DFT results

Within r2SCAN+D3(BJ), Ta2PdS6 in C2/m (+2% biaxial strain in the (100) plane) is found to have a longest center-to-vertex distance in the S coordination polyhedron of 2.605 Å and a lattice strain perpendicular to the (100) planes of -1.012 %.